Simulation summary

hexagonal TmAgSn(10-12) (space group P63mc)
functional: r2SCAN+rVV10
surface energy: 1.37 J m-2

orthorhombic LiHf24Si15(101) (space group Imm2)
functional: r²SCAN
surface energy: 2.18 J m-2

rhombohedral LuYO2F2(11-20) (space group R3m)
functional: r²SCAN
surface energy: 1.27 J m-2

tetragonal NbAuAl2(111) (space group P4/mmm)
functional: r²SCAN
surface energy: 1.74 J m-2

TbCu3Te3 (space group Pnnm), (103) surface
functional: r²SCAN
surface energy: 0.41 J m-2

TaBeB (space group P63/mmc), (10-12) surface
functional: r²SCAN
surface energy: 3.43 J m-2

hexagonal Li3LaPd2(0001) (space group P6/mmm)
functional: r²SCAN
surface energy: 0.75 J m-2

CrB-type ScGa(010)
functional: r²SCAN
surface energy: 0.98 J m-2

orthorhombic Nb3GaC(011) (space group Cmcm)
functional: r²SCAN
surface energy: 2.54 J m-2

C15 HfW2(110)
functional: r²SCAN
surface energy: 3.35 J m-2

rhombohedral CdAlAsTe(01-18) (space group R3m)
functional: r²SCAN
surface energy: 0.41 J m-2

triclinic Zr3SnO8(001) (space group P1)
functional: r²SCAN
surface energy: 1.37 J m-2

monoclinic Nd5Te7(001) (space group C2/m)
functional: r2SCAN+rVV10
surface energy: 0.54 J m-2

Sr2NiMoO6 (space group I4/m), (112) surface
functional: r²SCAN
surface energy: 1.18 J m-2

PbSnO3 (space group I4/m), (130) surface
functional: r²SCAN
surface energy: 0.40 J m-2

orthorhombic K2Mn3F8(110) (space group Cmmm)
functional: r2SCAN+U
surface energy: 0.46 J m-2

icosahedral boron arsenide (B6As), (0001) surface plane
functional: r²SCAN
remark: may be polar
surface energy: 2.89 J m-2

tetragonal Al4SnSb2Te(101) (space group I-42m)
functional: r2SCAN+rVV10
surface energy: 0.82 J m-2

Sm2Cd3Sn3 (space group Pmmm), (111) surface
functional: r2SCAN+rVV10
surface energy: 1.05 J m-2

cubic ordered Mg0.75Cd0.25Te(331) (space group P-43m)
functional: r²SCAN
surface energy: 0.45 J m-2

Ba2V2O5 (space group P4/mmm), (102) surface
functional: r²SCAN
surface energy: 0.68 J m-2

ZrTiZn2 (space group P4/mmm), (100) surface
functional: r²SCAN
surface energy: 2.11 J m-2

monoclinic ordered ZnGeAs0.5P1.5(40-1) (space group C2)
functional: r²SCAN
surface energy: 0.88 J m-2

tetragonal Ba3Fe2O6(001) (space group I4/mmm)
functional: r²SCAN
surface energy: 0.43 J m-2